Computed values

Task: estimate the DFT (r2SCAN) result for a Ga atom (bonded to 4 O; 2.90 Å from the defect) at interstitial H (charge +1; as a hydroxyl; nearest metals Zn at 2.4 Å, Ga at 2.5 Å, Ga at 2.8 Å, Ga at 2.8 Å and Ga at 2.9 Å) in a-Ga-Zn-O (cation ratio Ga:Zn = 2:1) (remark: such values missed their lab check; a learned potential made the glass; includes a lasting rearrangement of the glass).
Answer: ⁷¹Ga C_Q 16.1 MHz and EFG asymmetry parameter η 0.87

Task: estimate the r2SCAN with HSE06 band edges result for a Ta_Zr center in orthorhombic lead zirconate in Pbam, no. 55 (in the growth that favours it most, with chemical potentials relative to the elements of -5.25 eV for Ta and -6.26 eV for Zr) (remark: not checked against measurements).
Answer: formation energy at the VBM for charge state +1 -2.20 eV, formation energy at the VBM for charge state -1 5.38 eV, formation energy at the VBM for charge state -2 9.20 eV and midgap formation energy -0.27 eV

Task: estimate the r2SCAN+rVV10 result for the reaction SiH4(g) + NH2* → NH(SiH3)* + H2(g) (exchange with a surface group; the molecule's Si atom gives one of its own H atoms to the leaving group, and takes the surface's) at a surface In atom on otherwise H-covered InN(0001) (H on three top atoms in four, a neighbouring In bears H, 1.30 nm² cell) (remark: the surface rearranged as it relaxed).
Answer: zero-point correction to ΔE_rxn, from the separated reactants to the separated products -0.19 eV

Task: estimate the LAK on r2SCAN geometries result for a Zn atom (bonded to 4 O; 3.88 Å from the defect) at an O vacancy holding two H (charge 0; as two H on metals; the missing O was bonded to 3 In and 1 Ga; nearest metals Ga at 1.8 Å, In at 2.3 Å, In at 2.4 Å, In at 2.5 Å and In at 3.6 Å) in a-In–Ga–Zn–O with cation ratio In:Ga:Zn = 10:1:1 (remark: such values missed their lab check; a learned potential made the glass; includes a lasting rearrangement of the glass).
Answer: ⁶⁷Zn NMR quadrupolar coupling parameter C_Q -25.8 MHz

Q: What does harmonic transition-state theory on rev-vdW-DF2 give for the reaction Ta(NH2)Cp(CO)3* → TaCp(CO)3* + NH2* on N-terminated ε-TaN(10-11) (remark: this method missed its lab check on barriers)?
A: The base-10 logarithm of the forward reaction rate constant in s⁻¹ at 200 °C is 12.7, the base-10 logarithm of the forward reaction rate constant in s⁻¹ at 300 °C is 12.7, the base-10 logarithm of the forward reaction rate constant in s⁻¹ at 400 °C is 12.7 and the log10 of the reverse rate constant in s⁻¹ at 300 °C, per site at unit coverages is -3.5.

Task: estimate the DFT (r2SCAN) result for an O atom (bonded to 1 In and 3 Zn; 2.13 Å from the defect) at an O vacancy with one H 4.0 Å away (charge -1; as H on metal; the missing O was bonded to 4 Zn; the metals nearest to the vacant site are In at 1.9 Å, Zn at 2.0 Å, Zn at 2.0 Å, Zn at 2.0 Å and In at 3.2 Å) in a-In-Zn-O (cation ratio In:Zn = 1:5) (remark: not checked against measurements; a learned potential made the glass; it may ionize in a larger cell; metals trap two of the electrons, and in HSE06 such forms are almost never as stable as charge +1; without the cell's charged background, about 0.2 eV higher per unit of positive charge; with the core hole its sign may differ).
Answer: O 1s binding energy shift in the initial-state approximation, relative to the O mean in the pristine film 0.53 eV and O 1s binding energy shift without final-state effects, relative to the same atom in the absence of the defect 0.55 eV

Task: estimate the DFT (r2SCAN) result for Wᵢ diffusion in hexagonal hafnium diboride in P6/mmm, no. 191.
Answer: Bader charge on W at the saddle point 0.36 e, magnetic moment of W at the transition state 0 μB, relaxation volume at the saddle point 31.3 Å3 and nearest tungsten-boron distance at the transition state 1.95 Å

Q: What does optB88-vdW//rev-vdW-DF2 give for 1,3-cyclohexadiene on Rh(111) at a precoverage of 3.0×10¹⁴ CH₂CHCH₂ cm⁻² (1.01 nm² cell, chd: 1,3-cyclohexadiene) (remark: the same calculation in rev-vdW-DF2 missed its lab check on clean surfaces; the layer rearranges into a higher form than its reference, and a lower one may exist)?
A: The adsorption energy (negative values indicate binding) is -1.11 eV and the adsorption energy difference from the bare surface (positive if weaker) is 1.19 eV.